Calculations on the unimolecular decomposition MoH2F4⁻ → F⁻ + MoH2F3 in vacuum with ωB97M-V//ωB97X-D3(BJ) (remark: not checked against measurements) yield a ΔE of dissociation at 0 K of 3.66 eV.
Calculations on the gas-phase dissociative ionization e⁻ + GaH2F → GaH2 + F⁺ + 2 e⁻ with B2GP-PLYP-D3(BJ)//ωB97X-D3(BJ) (remark: not checked against measurements) yield a reaction threshold energy from thermochemistry at 0 K of 23.07 eV.